{"compound": "interstitial H atom in the vicinity of the a-HfO2/a-InGa3Zn2O8 interface", "system": "0.9 Å from interface 2 in a-InGa3Zn2O8, bonded to 1 O for q = +1 and to 1 Hf + 2 Zn for q = -1", "method": "TASK", "remark": "one site in one model; one charge is only metastable; the glass itself may hold the carrier; the same calculation in HSE06 missed its lab check", "trap energy ET − EV for the +1/-1 transition, with respect to the a-InGa3Zn2O8 valence band [eV]": 2.83}
{"compound": "near-interface oxygen vacancy in a-Al2O3/a-InGa3Zn2O8", "system": "site with 1 Ga, 2 In and 1 Zn neighbors in amorphous InGa3Zn2O8, 6.5 Å away from interface 2", "method": "HISS", "remark": "one site in one model; one charge is only metastable; the glass itself may hold the carrier; a nearby site is lower; a lower state of another sort isn't counted; not converged with the cell's size; a lower structure may be missing; the same calculation in HSE06 missed its lab check", "trap energy ET − EV for the +2/+1 transition, with respect to the a-InGa3Zn2O8 valence band [eV]": 4.20}